First-principles data

## Ag5CuInSn (Pm), 2 + 2 superlattice
LDA results
density of electronic states g(E) within roughly 0.4 eV on either side of the Fermi level: 0.287 states/eV per atom

## YAuSn (P63mc)
PBE results
remark: doubtful
density of electronic states g(E) within roughly 0.4 eV on either side of the Fermi level: 0.182 states/eV per atom

## B1 zirconium nitride
r2SCAN results
density of electronic states g(E) within roughly 0.4 eV on either side of the Fermi level: 0.325 states/eV per atom

## LiMg (P-6m2), 3:3 superlattice
PBE results
density of electronic states g(E) within roughly 0.4 eV on either side of the Fermi level: 0.420 states/eV per atom

## ordered Zr0.5Ti0.5Ge (Pmma)
WC results
density of electronic states g(E) within roughly 0.4 eV on either side of the Fermi level: 0.550 states/eV per atom

## ordered Hf0.5Zr0.5 (P-6m2), 3:3 superlattice
PBEsol results
density of electronic states g(E) within roughly 0.4 eV on either side of the Fermi level: 1.020 states/eV per atom

## Pt2NiPdGe4 (Pm), 1 + 1 superlattice
PBE results
density of electronic states g(E) within roughly 0.4 eV on either side of the Fermi level: 0.321 states/eV per atom

## Ta2CuAgS4 (P3m1), 1 + 1 superlattice
PBE results
density of electronic states g(E) within roughly 0.4 eV on either side of the Fermi level: 0.131 states/eV per atom

## η-AuSn4 (Ccce)
PBEsol results
density of electronic states g(E) within roughly 0.4 eV on either side of the Fermi level: 0.462 states/eV per atom

## NiPdAgSn (P4/mmm), 2:2 superlattice
PBE results
density of electronic states g(E) within roughly 0.4 eV on either side of the Fermi level: 0.482 states/eV per atom

## In2Al2P2BiSb (Pm), 1 + 1 superlattice
r2SCAN results
density of electronic states g(E) within roughly 0.4 eV on either side of the Fermi level: 0.134 states/eV per atom

## Pt3PdSi2Ge2 (P1), 2:2 superlattice
PBE results
density of electronic states g(E) within roughly 0.4 eV on either side of the Fermi level: 0.282 states/eV per atom